Relaxed structures from a DFT study of N on O's site near the interface of amorphous HfO2 on amorphous InGaZn4O7

They can include metastable forms and reference structures, such as a clean host or a free molecule. Learned potentials proposed many of the starting structures, and made any amorphous part.

A periodic cell (Ga22Hf80In22NO313Zn88, charge +4, net moment 1 μB), relaxed in HSE06:
526
Lattice="11 11 0 -11 11 0 0 0 26.5684" pbc="T T T"
O -6.542 8.562 0.09
O 4.369 8.576 0.113
O -0.044 7.063 0.539
O 3.026 17.444 0.629
O 0.028 18.1 0.592
O 2.929 6.409 0.651
O -1.265 9.451 0.949
In 1.489 13.531 0.884
O -1.261 20.464 0.902
In 1.334 2.526 0.96
O -4.257 8.926 1.05
O 6.738 8.957 0.954
Zn 0.164 10.77 1.087
Zn 0.153 21.758 1.114
Zn -3.638 7.066 1.153
O -9.023 10.009 1.177
Zn -3.62 18.137 1.216
O -4.812 5.516 1.319
Zn -8.083 8.357 1.408
O 1.881 9.939 1.439
Zn 5.908 12.764 1.45
O -4.822 16.62 1.403
O 1.172 4.483 1.518
Zn 2.87 8.341 1.478
O -5.792 11.031 1.5
O 5.125 10.965 1.512
Zn -5.028 12.839 1.513
O 1.325 15.501 1.454
In 7.998 10.467 1.601
In -2.978 10.435 1.691
Zn 4.408 6.029 2.019
O -0.12 12.586 2.021
Zn 4.454 17.004 2.003
O -0.174 1.512 2.105
Zn -7.647 11.094 2.127
Zn -0.817 7.868 2.212
Zn 3.292 11.054 2.191
Zn -0.797 18.881 2.218
O -3.145 12.414 2.256
O 7.8 12.389 2.325
O -8.392 12.862 2.492
O 2.628 12.861 2.499
Zn 5.513 9.149 2.578
O 5.377 14.228 2.556
O -2.114 4.085 2.73
Zn -4.088 4.339 2.726
Zn -5.473 9.136 2.658
O -5.575 14.245 2.686
O -2.097 15.126 2.691
Zn -4.072 15.405 2.749
Ga -1.736 2.324 2.846
O -2.563 7.226 2.806
Ga -1.683 13.366 2.769
O -2.533 18.256 2.841
O -6.803 7.798 2.865
O 4.199 7.806 2.894
Zn 1.455 5.191 3.242
Zn 1.484 16.172 3.212
O 3.432 5.418 3.629
O 7.047 9.942 3.592
O -3.952 9.971 3.642
O 3.471 16.411 3.623
O 0.104 6.529 3.671
Zn 0.989 12.857 3.741
In 3.745 14.212 3.75
O 0.133 17.505 3.677
Zn 0.977 1.848 3.785
In -7.281 14.218 3.763
O -0.749 9.187 3.949
O -0.696 20.183 3.924
O -7.002 10.539 3.962
O 3.999 10.566 4.019
In -1.973 5.7 4.149
In -1.934 16.699 4.159
Zn 5.793 11.245 4.405
Zn -5.237 11.26 4.432
O 1.734 14.54 4.439
O 1.719 3.535 4.453
Zn -2.753 8.721 4.536
Zn 8.24 8.7 4.489
O -1.034 12.886 4.505
O -1.043 1.867 4.564
O -3.924 4.884 4.631
O 2.18 8.361 4.6
Ga 3.593 18.024 4.639
O 2.193 19.362 4.582
Ga 3.59 7.033 4.652
O -3.874 15.876 4.662
Ga 0.395 7.966 4.795
Zn 10.163 10.932 4.765
Zn -0.837 10.958 4.75
Ga 0.415 18.949 4.796
O 5.032 13.083 5.039
O -9.696 11.31 5.117
O 1.284 11.309 5.106
O -6.012 13.066 5.065
Ga -8.243 10.031 5.169
Ga 2.744 10.033 5.185
Zn -4.649 14.364 5.49
Zn 6.376 14.373 5.522
O -2.729 7.188 5.696
O -5.942 7.412 5.678
O 5.061 7.389 5.696
O -2.696 18.194 5.693
Zn 1.048 4.695 5.935
O -0.952 4.967 5.873
Zn 1.063 15.684 5.924
O -0.931 15.961 5.878
Zn -1.427 3.075 6.143
Zn -4.489 6.154 6.092
O -2.113 10.404 6.106
O 8.895 10.38 6.116
Zn -1.429 14.069 6.111
Zn -4.459 17.154 6.097
O 2.398 6.103 6.255
O 2.407 17.103 6.251
O -4.993 10.858 6.404
O 6.019 10.864 6.387
O 0.082 7.932 6.595
O 0.102 18.927 6.595
Ga 1.192 1.359 6.672
Zn 5.381 8.989 6.735
Ga 1.194 12.349 6.666
O -3.229 13.421 6.732
O 7.775 13.423 6.75
Zn -5.645 8.986 6.764
Zn -6.325 12.315 6.808
Zn 4.683 12.326 6.778
O 0.477 3.007 6.944
O -7.689 9.526 6.883
O 3.308 9.494 6.889
Ga -3.312 11.516 6.944
Ga 7.701 11.509 6.937
O 0.472 13.992 6.936
O -5.643 15.513 6.885
O 5.36 15.524 6.899
In -1.546 6.565 7.339
In -1.521 17.565 7.339
Zn -0.812 9.573 7.361
O -8.148 12.143 7.429
O 2.864 12.122 7.398
Zn -0.794 20.563 7.385
Zn 3.717 5.311 7.491
Zn 3.708 16.302 7.501
Zn 1.997 7.675 7.553
Zn 1.988 18.664 7.571
O 0.091 0.318 7.714
O 0.106 11.303 7.721
O -3.374 5.533 8.008
O -3.356 16.523 7.975
O 6.373 8.346 8.338
O -4.675 8.346 8.374
In -4.416 14.67 8.41
In 6.581 14.675 8.435
Ga -8.333 10.474 8.476
Ga 2.683 10.458 8.471
O -5.755 13.039 8.525
O 5.242 13.039 8.516
Zn 0.644 3.901 8.741
O -0.328 5.579 8.746
O -1.63 8.396 8.73
O -3.282 11.27 8.749
O 7.715 11.268 8.744
Zn 0.643 14.878 8.737
O -0.317 16.561 8.745
O 3.498 6.907 8.847
O 1.473 9.093 8.848
O -1.588 19.387 8.762
O 1.457 20.114 8.836
O 2.611 4.167 8.893
O 2.612 15.155 8.89
O 3.473 17.907 8.863
Zn -7.685 13.374 9.216
Zn 3.324 13.364 9.22
Zn 4.66 8.361 9.417
Ga 0.238 0.936 9.451
Zn -6.385 8.368 9.48
Ga 0.275 11.911 9.461
In -4.28 6.465 9.622
O -6.813 10.268 9.605
O 4.229 10.255 9.574
Zn -5.261 11.544 9.622
Zn 5.786 11.523 9.568
In -4.238 17.466 9.585
O -0.301 2.607 9.839
In -3.319 9.347 9.786
In 7.734 9.353 9.792
O -8.963 11.79 9.839
O 2.078 11.77 9.824
O -0.242 13.582 9.878
O -5.642 15.926 10.013
O 5.332 15.909 10.03
In -0.105 8.915 10.235
In -0.054 19.955 10.302
In 3.315 5.517 10.434
O -0.841 10.849 10.396
O 10.109 10.881 10.381
Zn -2.743 12.381 10.386
Zn 8.268 12.375 10.43
O -3.633 14.146 10.38
O 7.363 14.137 10.411
In 3.283 16.506 10.444
Ga -0.741 5.92 10.474
Ga -0.709 16.93 10.472
O 6.094 8.001 10.826
O -2.59 6.122 10.884
O -4.966 7.991 10.872
O -2.559 17.14 10.872
O 0.499 7.143 11.064
O -4.085 10.989 11.079
O 6.927 10.991 11.081
O -6.95 13.129 11.051
O 4.04 13.117 11.067
O 0.543 18.132 11.057
Zn -5.433 14.375 11.338
Zn 5.56 14.353 11.344
O -2.105 8.863 11.471
In -7.701 11.025 11.525
In 3.399 11.012 11.5
O -2.058 19.879 11.498
Zn -2.567 15.286 11.598
Zn -2.59 4.28 11.651
O -0.59 4.579 11.741
O -0.567 15.568 11.736
Zn -0.222 2.658 11.795
Zn -0.199 13.634 11.838
O -9.428 9.842 11.937
O 1.677 9.845 11.931
O 2.287 4.658 12.072
O 3.722 6.928 12.057
Zn 2.067 7.975 12.08
O 2.286 15.585 12.082
O 3.686 17.905 12.082
Zn -1.637 10.626 12.197
Zn 9.417 10.638 12.234
O -1.917 12.624 12.22
Zn 2.052 18.997 12.151
O 9.094 12.624 12.287
Zn -8.266 13.732 12.412
Zn -2.746 7.384 12.53
Ga 5.179 7.985 12.485
Zn 2.748 13.664 12.488
Zn -2.727 18.398 12.527
Ga -5.865 7.97 12.573
O -6.331 9.763 12.566
O 4.73 9.756 12.561
Zn -4.663 10.786 12.907
Zn 6.377 10.794 12.925
O 1.02 1.9 13.037
Zn 0.562 5.51 13.067
O 5.149 15.016 13.146
O -5.86 15.059 13.133
Zn 0.593 16.49 13.05
O 0.988 12.831 13.173
O -4.504 7.028 13.434
O 6.485 7.075 13.432
Zn 1.029 10.833 13.541
O -7.322 11.989 13.454
O 3.75 11.964 13.458
O -2.825 15.136 13.523
Zn 3.529 16.174 13.532
O -2.817 4.122 13.587
Zn 3.507 5.205 13.572
O 1.379 7.243 13.725
Zn -9.975 10.948 13.702
O -4.501 12.64 13.694
Ga -2.785 13.302 13.74
O -0.808 10.015 13.833
O 6.56 12.614 13.772
Ga 8.275 13.29 13.839
O 1.346 18.192 13.758
O -1.472 6.685 13.861
O -1.487 17.726 13.883
O -0.809 21.041 13.897
Zn -4.526 5.073 14.022
Zn -4.506 16.109 13.97
Zn -0.3 8.162 14.277
O -3.889 9.605 14.275
O 7.155 9.614 14.299
Zn -0.287 19.186 14.309
O 2.978 3.293 14.423
O 2.99 14.217 14.471
Zn -6.946 10.308 14.586
Hf -6.196 13.274 14.632
O -0.034 4.34 14.666
O -6.517 8.27 14.715
Zn 4.039 10.351 14.652
Hf 4.845 13.263 14.666
O -0.015 15.368 14.688
O 4.443 8.369 14.791
O -8.854 9.811 14.906
Hf 1.174 2.779 15.044
O 2.054 10.041 15.042
O -1.793 12.485 15.037
Hf 1.146 13.817 15.104
O 9.265 12.544 15.187
Hf -1.713 5.301 15.341
Hf -2.297 10.331 15.328
O 3.136 16.855 15.314
O 3.091 5.908 15.386
Hf 2.513 7.849 15.38
Hf 8.72 10.377 15.38
Hf -1.693 16.354 15.36
Hf 2.528 18.79 15.384
Hf -4.535 7.848 15.503
Hf 6.491 7.905 15.494
O -3.729 5.93 15.637
O -3.716 16.954 15.604
O 0.935 0.96 15.682
O -5.836 14.848 15.95
O -6.197 11.719 15.97
O 4.776 11.758 16.046
O 5.227 14.84 15.961
O 0.589 7.956 16.101
O -2.555 8.363 16.078
O -2.736 14.824 16.176
O 0.591 19.002 16.152
O -2.566 19.395 16.152
O -2.768 3.809 16.263
O 0.615 12.36 16.309
O -0.771 10.052 16.577
O -3.393 11.424 16.625
O 7.54 11.482 16.602
O -0.801 21.061 16.661
O 1.922 3.395 16.865
Hf -9.724 10.32 16.87
O 1.963 14.498 16.868
Hf 3.456 4.748 17.006
O -5.695 6.531 16.992
O 5.345 6.544 16.976
O -5.157 9.065 17.013
O 5.861 9.114 17.013
Hf 1.235 10.405 16.979
Hf -2.1 13.075 17.026
Hf 3.527 15.76 16.964
O -1.195 6.049 17.148
O -8.147 8.779 17.179
O 2.832 8.771 17.211
Hf 8.758 13.099 17.206
O -1.186 17.082 17.181
Hf -4.374 15.723 17.291
Hf -4.371 4.714 17.372
Hf -0.949 8.07 17.393
Hf -0.96 19.1 17.474
Hf -5.17 11.019 17.61
Hf 5.841 11.082 17.68
O -0.705 3.505 18.024
O -0.722 14.53 17.987
Hf 4.462 7.952 18.125
O -9.046 11.704 18.111
O -3.726 13.738 18.098
Hf -6.593 7.925 18.19
O 2.019 11.658 18.296
O 7.247 13.839 18.318
O 2.964 17.219 18.26
O -0.886 1.049 18.361
O 3.003 6.194 18.365
O -0.994 12.039 18.409
Hf 0.942 13.314 18.429
O -6.099 15.229 18.419
O 4.89 15.249 18.447
Hf 0.919 2.293 18.56
O 0.288 9.392 18.62
O 0.311 20.434 18.645
O -3.313 5.821 18.773
O -3.337 16.74 18.766
O -2.245 8.624 18.909
O -6.369 9.884 18.921
O 4.676 9.883 18.952
O -3.669 11.075 19.106
O 7.438 11.227 19.077
O -2.235 19.598 19.056
Hf -1.418 5.058 19.18
O -5.938 12.453 19.153
O 5.066 12.482 19.2
Hf -1.452 16.05 19.174
O 2.277 14.745 19.331
O 2.27 3.741 19.354
O 0.339 6.834 19.362
O 0.37 17.929 19.459
Hf -1.711 10.581 19.603
Hf 9.342 10.603 19.556
O -5.369 7.389 19.785
O 5.597 7.436 19.807
Hf -3.783 12.956 19.959
Hf -6.835 14.216 19.98
Hf 4.175 14.226 20.029
Hf 1.929 16.69 20.003
Hf 1.832 5.642 20.088
Hf -3.348 7.56 20.191
O -2.32 3.543 20.346
Hf 1.016 8.732 20.34
Hf 7.195 12.966 20.313
O -2.344 14.531 20.261
Hf -3.393 18.56 20.386
Hf 1.076 19.785 20.352
Hf -6.666 10.956 20.531
Hf 4.294 10.989 20.52
O 0.51 12.997 20.51
O 2.851 18.631 20.504
O 0.63 1.899 20.557
O -0.066 4.619 20.713
O 2.68 7.551 20.693
O 2.379 10.243 20.676
O -8.617 10.388 20.672
O -0.012 15.675 20.695
O -2.01 6.327 20.908
O 8.932 12.03 20.916
O -2.162 12.105 20.882
O -5.061 14.263 20.92
O -0.166 10.31 21.047
O -2.005 17.313 20.998
O 3.266 12.672 21.149
O 5.896 14.412 21.076
O 3.635 16.047 21.14
O -0.248 21.226 21.065
O 3.659 4.983 21.252
O -2.655 9.437 21.281
O -7.555 12.701 21.287
O 8.066 9.336 21.468
O 6.048 11.572 21.46
Hf -0.988 2.658 21.588
Hf -6.303 7.312 21.619
Hf 4.58 7.42 21.585
O -4.88 11.707 21.604
Hf -1.093 13.704 21.622
O -6.126 9.431 21.753
O 4.772 9.384 21.834
Hf 1.503 11.746 21.767
O -0.031 7.896 22.02
Hf -9.337 11.798 22.008
O -4.259 7.845 22.107
O 0.043 19.037 22.128
O 1.548 17.026 22.248
O 1.374 5.839 22.286
O 6.521 7.297 22.277
Hf -0.507 16.914 22.288
Hf -0.828 5.841 22.462
Hf -4.255 9.899 22.539
O -5.353 5.824 22.683
Hf 6.532 10.148 22.74
O 7.828 13.491 22.678
Hf -4.944 13.543 22.786
O 1.597 3.107 22.899
Hf -0.977 9.688 22.882
Hf 6.528 15.028 22.95
Hf -1.159 20.838 22.88
O -0.176 1.075 22.985
O -0.183 12.221 22.962
O -3.003 13.377 23.003
O 1.661 14.343 23.011
Hf 2.818 4.553 23.107
O 1.416 9.662 23.055
O -9.195 9.807 23.144
O -0.977 15.174 23.141
O -4.396 15.607 23.073
Hf 3.019 15.663 23.093
O -0.766 3.908 23.194
O 3.631 7.162 23.341
O -2.777 5.462 23.404
O -7.363 7.428 23.368
Hf 1.567 7.597 23.415
Hf 1.614 18.806 23.499
O -2.626 10.707 23.566
O 8.261 10.848 23.609
O 4.612 14.411 23.593
O -2.069 8.129 23.732
O -6.651 14.31 23.681
O 2.305 11.962 23.758
O -2.107 19.151 23.812
N -3.577 16.05 23.922
O -8.687 12.07 24.013
Hf -3.865 7.055 24.082
O 5.755 11.582 24.212
Hf 7.128 7.23 24.316
O -5.091 12.169 24.315
O -4.796 9.031 24.407
O -0.011 6.696 24.459
O 6.081 8.947 24.482
Hf 0.694 13.359 24.54
O 0.084 17.698 24.514
Hf 0.49 2.379 24.561
Hf -2.939 12.224 24.731
Hf 7.725 12.487 24.703
O -0.172 20.634 24.722
O 2.407 5.628 24.803
O 2.593 16.632 24.816
Zn -1.882 4.095 24.891
O -0.29 9.703 24.856
Hf 4.095 12.84 24.856
Hf 1.824 10.376 25.012
O 7.196 14.566 24.964
O -1.471 2.03 25.137
Zn -1.56 15.068 25.063
O -3.465 15.232 25.057
O 2.147 8.361 25.214
Hf -9.087 10.415 25.184
Hf -7 12.99 25.186
O -5.333 6.12 25.259
O 5.573 6.21 25.269
O -1.313 13.115 25.288
Hf -7.034 7.112 25.437
O 2.157 19.354 25.366
Hf 3.834 7.112 25.499
O 2.497 13.809 25.647
O -0.073 4.069 25.737
Hf -1.127 8.055 25.676
O -7.16 11.012 25.718
O 3.677 10.96 25.68
O 0.243 15.069 25.689
Hf -1.03 19.059 25.674
O 2.343 3.008 25.769
O -2.835 7.061 25.921
O -2.738 18.048 26.018
O 0.804 0.886 26.131
Hf 5.539 10.16 26.135
O 0.885 11.84 26.083
Hf -5.343 10.075 26.177
O -3.585 11.184 26.326
O 7.283 11.341 26.339
O 5.204 13.532 26.331
Zn 5.95 15.371 26.289
Zn -5.041 15.582 26.324
Hf 1.071 5.571 26.399
Hf 1.215 16.686 26.387
O -5.739 13.806 26.482
